Crystal & System & Functional & Remark & Result \\
\hline
a regular Ga-O bond near the interface of amorphous Al2O3 on amorphous In3GaZn2O8 & 0.4 Å into the amorphous Al2O3 from interface 1, total charge 0, reaction: Ga-O + H2O → Ga-OH + H-O & r2SCAN+rVV10 & one path at one site in one model; may include a change elsewhere in the stack; not checked against measurements & forward barrier 0.93 eV \\
model 2 of the a-SiO$_2$/a-InGaZnO$_4$ interface with a nearby oxygen vacancy & 3.4 Å into the amorphous InGaZnO4 from interface 2, total charge +1, reaction: H in the O vacancy → the vacancy + H on a nearby anion & HSE06 & one path at one site in one model; an end point may not be fully relaxed; not checked against measurements & forward barrier 1.38 eV; reverse barrier 1.35 eV; reaction energy (final less initial state) 0.03 eV \\
a Si dangling bond (backed by two C and one N) near the interface of nitrided SiO2 on 4H-SiC(11-20) & 0.6 Å into the 4H-SiC from interface 2, total charge 0, reaction: Si-H + HF → Si-F + H2 & HSE06 & one path at one site in one model; not checked against measurements & forward barrier 1.39 eV; reverse barrier 2.01 eV; reaction energy (final less initial state) -0.61 eV \\
Si dangling bond bonded to two O atoms and one Si atom near the interface between SiO$_2$ and Si(001) in model 2 & 0.9 Å into the amorphous SiO2 from interface 1, total charge 0, reaction: Si-H + HCl → Si-Cl + H2 & HISS & one path at one site in one model; not checked against measurements & forward barrier 1.70 eV; reverse barrier 1.58 eV; reaction energy (final less initial state) 0.11 eV \\
near-interface Ga dangling bond with three N back-bonds at Si$_3$N$_4$ on both polar faces of Al$_{0.25}$Ga$_{0.75}$N & 0.6 Å into the Al0.25Ga0.75N from interface 1, the metal face, (0001), of Al0.25Ga0.75N against Si3N4, total charge 0, reaction: Ga-H + H′2 → Ga-H′ + HH′ & RPBE & one path at one site in one model; the bonds that change differ from those named; not checked against measurements & forward barrier 1.04 eV; reverse barrier 1.04 eV; reaction energy (final less initial state) 0.00 eV \\
a Si dangling bond (backed by three Si) near the interface of HfSiO4 on Si(001) & 0.6 Å into the Si from interface 1, the upper (001) face of Si against HfSiO4, total charge 0, reaction: Si• + H2 → Si-H + H & r2SCAN+rVV10 & one path at one site in one model; the released atom ends up bonded, not free; the same calculation in HSE06 missed its lab check & forward barrier 1.04 eV \\
silicon dangling bond back-bonded to three oxygen atoms near the interface of SiO$_2$ with Si$_{0.75}$Ge$_{0.25}$(110) coherently strained to Si & 4.3 Å into the amorphous SiO2 from interface 2, total charge 0, reaction: Si• + H2 → Si-H + H & r2SCAN+rVV10 & one path at one site in one model; the reactants have a lower arrangement; the same calculation in HSE06 missed its lab check & forward barrier 0.23 eV \\
Si dangling bond back-bonded to two N and one O near the Si$_2$N$_2$O/Si(001) interface & 3.4 Å into the amorphous Si2N2O from interface 2, total charge 0, reaction: Si-F + H2O → Si-OH + HF & RPBE & one path at one site in one model; no saddle lies above both ends; not checked against measurements & forward barrier 1.53 eV \\
an O vacancy near the interface of monoclinic ZrO2(001) on amorphous SiO2 & 0.7 Å into the monoclinic ZrO2 from interface 1, total charge +1, reaction: H in the O vacancy → the vacancy + H on a nearby anion & r²SCAN & one path at one site in one model; a doubtful saddle; no saddle lies above both ends; not checked against measurements & forward barrier 2.66 eV; reverse barrier 0.00 eV \\
oxygen vacancy (V_O) close to the interface between amorphous HfO$_2$ and amorphous InGa$_3$Zn$_2$O$_8$ & 2.6 Å into the amorphous InGa3Zn2O8 from interface 2, total charge 0, reaction: the O vacancy + H2 → 2 H on its cations & r²SCAN & one path at one site in one model; the H2 is bound to the site; not checked against measurements & forward barrier 0.38 eV; reverse barrier 1.17 eV; reaction energy (final less initial state) -0.79 eV \\
Si dangling bond back-bonded to two Si and one O near the Al$_2$O$_3$/Si(001) interface & 0.6 Å into the Si from interface 2, the lower (001) face of Si against Al2O3, total charge 0, reaction: Si• + H2O → Si-OH + H & r2SCAN+rVV10 & one path at one site in one model; a route with other bond changes is lower; the released atom ends up bonded, not free; not checked against measurements & forward barrier 1.56 eV \\
an O vacancy near the interface of amorphous Al2O3 on amorphous InGa3Zn2O8 & 0.7 Å into the amorphous Al2O3 from interface 1, total charge +1, reaction: H in the O vacancy → the vacancy + H on a nearby anion & HSE06 & one path at one site in one model; not checked against measurements & forward barrier 2.58 eV; reverse barrier 0.26 eV; reaction energy (final less initial state) 2.33 eV \\